{"compound": "amorphous Ga-Zn oxide (Ga:Zn = 1:1)", "system": "Ga atom (bonded to 4 O at 1.81 to 1.89 Å) (the lower in coupling of 2 such), defect-free, quenched sample 1", "method": "r2SCAN with semicore states", "remark": "such values missed their lab check; a learned potential made the glass", "C_Q(⁷¹Ga) [MHz]": 13.5}
{"compound": "amorphous Ga2O3", "system": "Ga atom (bonded to 5 O and 1 H; to 5 O without the defect; 2.06 Å from the defect) at interstitial H (charge -1; as H on metal; nearest metals Ga at 1.6 Å, Ga at 2.1 Å, Ga at 2.8 Å, Ga at 2.8 Å and Ga at 3.5 Å)", "method": "HSE06 on r2SCAN geometries", "remark": "such values missed their lab check; a learned potential made the glass; usually not the lowest form at this charge", "C_Q(⁷¹Ga) [MHz]": 10.1}
{"compound": "low-density non-crystalline InGaZnO₄ (mass density 5.24 g/cm³)", "system": "Ga atom (bonded to 4 O at 1.83 to 1.86 Å), pristine structure from quench run 7", "method": "HSE06 on r2SCAN geometries", "remark": "such values missed their lab check; a learned potential made the glass", "C_Q(⁷¹Ga) [MHz]": 13.2}
{"compound": "a-InGaZnO (In:Ga:Zn = 2:1:2)", "system": "Ga atom (bonded to 4 O at 1.81 to 1.88 Å), pristine structure from quench run 2", "method": "r2SCAN with semicore states", "remark": "such values missed their lab check; a learned potential made the glass", "C_Q(⁷¹Ga) [MHz]": -12.8}